{"compound": "N on O's site with added F near the interface of amorphous Al2O3 on amorphous InGaZnO4", "system": "6.5 Å into the amorphous InGaZnO4 from interface 1", "method": "hybrid DFT (HSE06)", "remark": "one site in one model; includes a wider rearrangement of the stack; not checked against measurements", "binding energy (positive if bound) relative to interstitial F 6.3 Å into the amorphous InGaZnO4 (Fermi level at the CBM of amorphous InGaZnO4) [eV]": -0.19}